Simulation summary

Task: estimate the harmonic transition-state theory on r²SCAN+rVV10//rev-vdW-DF2 result for the reaction Mo(cyclo[CCHCHCHCH])(Cp)* → Mo(Cp)* + cyclo[CCHCHCHCH]* on Mo(110) (remark: the same calculation in rev-vdW-DF2 missed its lab check on barriers).
Answer: log10 of the forward rate constant in s⁻¹ (200 °C) 2.1, log10 of the forward rate constant in s⁻¹ (300 °C) 4.0, log10 of the forward rate constant in s⁻¹ (400 °C) 5.2 and log10 of the backward rate constant in s⁻¹ (300 °C, per site at unit coverages) 5.4

Task: estimate the harmonic transition-state theory on rev-vdW-DF2 result for CHCCHCCF$_2$(a) → CCCHCCF$_2$(a) + H(a) on the Al-terminated (001) face of θ-CuAl$_2$ (remark: this method missed its lab check on barriers).
Answer: log10 of the forward rate constant in s⁻¹ (200 °C) -0.3, log10 of the forward rate constant in s⁻¹ (300 °C) 2.1, log10 of the forward rate constant in s⁻¹ (400 °C) 3.7, log10 of the backward rate constant in s⁻¹ (300 °C, per site at unit coverages) 5.6 and log10 of the reaction probability per collision from the gas (300 °C) 0.0

Q: What does harmonic transition-state theory on rev-vdW-DF2 give for the reaction AlH(EtCp)* → Al(EtCp)* + H* on Al/Ir-terminated IrAl(110) (remark: this method missed its lab check on barriers; DFT didn't follow the whole path)?
A: The log10 of the forward rate constant in s⁻¹ (200 °C) is 6.2, the log10 of the forward rate constant in s⁻¹ (300 °C) is 7.3, the log10 of the forward rate constant in s⁻¹ (400 °C) is 8.2 and the log10 of the backward rate constant in s⁻¹ (300 °C, per site at unit coverages) is 1.0.

Task: estimate the harmonic transition-state theory on rev-vdW-DF2 result for the CHC(O)NC* fragmentation step giving CNCO* + CH* on an Ru(10-15) slab (remark: this method missed its lab check on barriers).
Answer: log10 of the forward rate constant in s⁻¹ (200 °C) 5.8, log10 of the forward rate constant in s⁻¹ (300 °C) 7.1, log10 of the forward rate constant in s⁻¹ (400 °C) 8.0 and log10 of the backward rate constant in s⁻¹ (300 °C, per site at unit coverages) 1.7